DFT results

According to PBE0-D3(BJ)/SMD//B3LYP-D4, the aqueous oxidation of the Ge-Si bond of GeH(SiH3)2-SiH3 (a cluster model of SiGe) by peracetic acid (3 further explicit waters, etchant at 1 mol/L, one-step oxidation) (remark: this method missed its lab check) has a ΔG(separated reactants → reactant complex) at 25 °C of 22.2 kJ/mol, a Gibbs energy of the transition state relative to the separated reactants (Ge-O forms, Si-O forms, Ge-Si breaks, O-O breaks and H transfer, 25 °C) of 99.7 kJ/mol and a Gibbs free energy of the product complex relative to the separated reactants at 25 °C of -372.9 kJ/mol.
At the HSE06 on r²SCAN geometries level, an O atom (bonded to 3 In at 2.06 to 2.19 Å) in amorphous indium gallium zinc oxide with an atomic ratio of In:Ga:Zn = 10:1:1 (non-defective cell, melt-quench realization 1) (remark: such values missed their lab check; a learned potential made the glass) shows a ¹⁷O quadrupolar coupling constant C_Q of 2.18 MHz.
At the DD-r²SCAN level, a mercury-on-zirconium substitution (Hg$_{\mathrm{Zr}}$) in monoclinic zirconia (spin-polarized, total moment 0 μB at charge state 0 and 1 μB at charge state -1, not the lowest-energy structure but a metastable one at charge state -1) (remark: one charge is never the lowest (negative U); such values missed their lab check) shows a relaxation energy in charge state 0, from the equilibrium geometry of charge state -1 of 1.78 eV and a relaxation energy in charge state -1, from the equilibrium geometry of charge state 0 of 1.31 eV.
According to LDA on rescaled PBEsol geometries, the step along [011] on the Al-terminated (100) surface of cubic ruthenium aluminide (RuAl) in Pm$\bar{3}$m (unreconstructed, one layer high, from the vicinal (6 -1 1) surface with terraces 12.6 Å wide, third lowest-energy edge termination in PBEsol at midway chemical potentials, whose least coordinated atom is Al with 7 neighbours, with 1 fewer Al atom per period than the crystal and its terraces would have) (remark: the same calculation in r2SCAN+rVV10 missed its lab check) has a step-edge formation energy per repeat (Δμ at the centre of the window between the elemental limits) of 2394 meV, a step line energy at the midpoint of the chemical potential range bounded by the pure elements of 571.7 meV/Å, a step energy per repeat unit under Ru-rich conditions (Δμ_Ru = 0 relative to elemental Ru) of 1766 meV and a step energy per repeat unit under Al-rich conditions (Δμ_Al = 0 relative to elemental Al) of 3022 meV.